Calculated properties

According to PET-OMAD-S (machine-learned potential), ordered ZnSe₀.₈Te₀.₂ (space group No. 160) has an atomic volume of 23.5 Å^3/atom.
According to rVV10, Pb₃Bi₂Te₆ (space group No. 166) has an atomic volume of 36.0 Å^3/atom.
At the PBEsol level, CsKS (space group No. 166) shows a min. optical phonon freq. at Γ (imag. as negative) of 47.42 cm^-1, a mean high-frequency relative permittivity of 3.448, a lattice thermal conductivity (κxx + κyy + κzz)/3 at 300 K of 0.944 W m-1 K-1, a κL (⊥ c, 300 K) of 0.980 W m-1 K-1, a κL along the c axis at 300 K of 0.873 W m-1 K-1 and a Tr(κL)/3 at 300 K with zero isotopic mass variance of 0.945 W m-1 K-1.
At the r2SCAN level, MnAlPb (space group No. 107) (remark: doubtful: it relaxed to a cell whose proportions differ from the given one's by over 8%) shows a ΔHf of 0.16 eV/atom.
According to vdW-DF3-opt1, Zr₂MoRh (space group No. 123) (remark: doubtful: it includes the strain energy of another functional's geometry) has a ΔHf of -0.46 eV/atom.
According to HSE06, Heusler MnCo₂Si (+0.5% biaxial strain parallel to (001)) (remark: without LO-TO splitting) has a top zone-centre optical mode of 313 cm^-1.
At the r2SCAN+D3(BJ) level, Ba₂Sc₂O₅ (space group No. 123) shows a min. optical phonon freq. at Γ (imag. as negative) of 83.26 cm^-1, a mean high-frequency relative permittivity of 4.153 and an isotropically averaged refractive index n(λ → ∞) of 2.038.
At the r2SCAN level, KRb3Tl2I6 (space group C2) (remark: doubtful) shows an average electron effective mass of 0.47 m_e.
At the PBEsol level, ZnAlSbTe (space group No. 160) shows a stiffness matrix element C13 of 28.33 GPa, a stiffness matrix element C33 of 98.26 GPa, a stiffness matrix element C44 of 23.43 GPa, a ν (Hill average) of 0.280, a polycrystalline longitudinal sound velocity of 4.173 km/s and a polycrystalline transverse sound velocity of 2.307 km/s.
According to r2SCAN0, Na₂LiInBr₂Cl₄ (space group No. 1) has a calculated minimum direct energy gap of 5.743 eV.
At the r2SCAN+rVV10 level, RbPtO₆Cl (space group No. 149) (uniaxial strain ∥ [0001]: +0.5%) shows an E_strained − E_unstrained of 0.078 meV/atom and a uniaxial normal stress (compression negative) of 0.341 GPa.
At the r2SCAN level, Cs2SrZn2S4 (space group C2/m) (remark: doubtful) shows a harmonic mean of the directional hole effective masses of 0.969 m_e.
At the PET-OMAD-S (machine-learned potential) level, ordered Mg₀.₂Cd₀.₈Se (space group No. 160) shows a ΔHf of -0.69 eV/atom.
According to PBEsol, Tl₃SbSe₃ (space group No. 160) has a min. optical phonon freq. at Γ (imag. as negative) of 27.61 cm^-1.
According to PBEsol, InGaAlSb₂As (space group No. 9) has a ΔHf of -0.16 eV/atom.
At the HSE06 level, V₅Pt (space group No. 65) shows a density of states N(E) averaged over approximately EF ± 0.2 eV of 0.423 states/eV per atom, a shear modulus (VRH average) of 90.49 GPa, an E_Hill of 241.1 GPa, a ν (Hill average) of 0.332, a polycrystalline longitudinal sound velocity of 6.177 km/s and a polycrystalline transverse sound velocity of 3.097 km/s.
According to r2SCAN+rVV10, PbCdSe₂ (space group No. 160) has an atomic volume of 29.8 Å^3/atom.
At the PBEsol level, Zn2SnSiAs4 (space group I-42m) (at 1.5 GPa) (remark: doubtful: the gap is so narrow that the bands may be crossed or inverted) shows a calculated minimum direct energy gap of 0.112 eV.
At the MS-B86bl level, TaSi (space group Cmcm) (remark: doubtful) shows an average Fermi velocity of 5.635 10⁵ m/s.
According to PBEsol, Fr2AgBiCl6 (space group Fm-3m) has a static k value of 12.0.
According to r2SCAN, Ru7Pt (space group P-6m2) has an a-axis lattice constant of 2.712 Å, a lattice parameter c of 17.24 Å, a crystallographic density Dx of 13.65 g/cm³ and an avg. NN distance rNN of 2.629 Å.
According to r2SCAN, Cd₃MgSeTe₃ (space group No. 160) has a crystallographic density Dx of 5.159 g/cm³, an avg. NN distance rNN of 2.741 Å, an a-axis lattice constant of 4.549 Å, a lattice parameter c of 44.36 Å and an average distance from the Mg site to its 4 nearest neighbors of 2.733 Å.
According to SCAN, NaFeO₆Br (space group No. 149) (lattice fixed to that of NaFeO₆I) has a net magnetic moment μ of 0.22 μ_B/atom.
At the PBEsol level, Ca₄Al₃GaO₁₀ (space group No. 12) shows an average electron effective mass of 0.39 m_e.
According to HSE06, Zr5Cd (space group Cmmm) (remark: doubtful: the average over energy may be far from the value at the Fermi level itself, and can even change the other way) has a density of states N(E) averaged over approximately EF ± 0.2 eV of 0.863 states/eV per atom.
According to PBEsol, ordered ZnS₀.₆Te₀.₄ (space group No. 119) (remark: doubtful) has a harmonic mean of the directional hole effective masses of 0.276 m_e.
According to r2SCAN+SOC, Mo₄Ag (space group No. 2) has a density of states N(E) averaged over approximately EF ± 0.4 eV of 0.869 states/eV per atom.
At the HSE06 level, TiNi3 (space group Fmmm) shows a density of states N(E) averaged over approximately EF ± 0.4 eV of 0.450 states/eV per atom and a maximum zone-centre phonon frequency ω_max of the modelled cell of 271.7 cm^-1.
At the vdW-DF2 level, NbVW (space group No. 74) shows a density of states N(E) averaged over approximately EF ± 0.2 eV of 0.529 states/eV per atom.
According to r2SCAN, Ba₂Ag₂In (space group No. 71) has an atomic volume of 31.6 Å^3/atom.
At the r2SCAN level, Ba₂AuCuAs₂ (space group No. 38) shows an a-axis lattice constant of 9.166 Å, a unit cell dimension b of 4.476 Å, a lattice parameter c of 7.746 Å, a crystallographic density Dx of 7.158 g/cm³, an avg. NN distance rNN of 2.867 Å and a mean Cu–neighbor distance (3 nearest neighbors) of 2.583 Å.
According to LDA, I₂Cl (space group No. 5) has an atomic volume of 33.8 Å^3/atom.